Computed values

r²SCAN predicts that a (001) slab of CuAu-type CuInTe2 has a specific surface energy of 0.27 J m-2. r²SCAN gives a (102) slab of Cu3IrLa2 (Fmmm) a specific surface energy of 0.95 J m-2. r2SCAN+rVV10 predicts that a (100) slab of CaMgPb (Pnma) has a specific surface energy of 0.84 J m-2. r²SCAN gives a (02-21) slab of δ-Al3Ni2 (P-3m1) (without spin polarization) a specific surface energy of 2.00 J m-2. r²SCAN predicts that a (12-1) slab of Ga4LaNd3O12 (Pm) has a specific surface energy of 1.32 J m-2. r2SCAN+rVV10 gives a (001) slab of MnPaSi2 (Pnma) a specific surface energy of 2.02 J m-2. r²SCAN gives a (101) slab of Al47CaSc16 (I4/mmm) a specific surface energy of 1.21 J m-2. PBEsol gives the (102) surface of ScSnO (P4/nmm) a specific surface energy of 0.75 J m-2.